DFT results

Formula, System, Functional, Remark, Shortest Co-O distance to the leaving ligand in the reactant [Å], Longest Co-O distance to the leaving ligand in the reactant [Å], Total Wiberg-Mayer bond order to the leaving ligand, Bader charge on the leaving ligand in the reactant [e], Electronic dissociation energy to unrelaxed fragments [kJ/mol]
the gas-phase reaction Co(acac)(C2H4)2 → Co(C2H4)2 + acac, acac: acetylacetonato, PBE0-D3(BJ), a ground state's spin is unsure, 1.922, 2.025, 0.52, -0.74, 489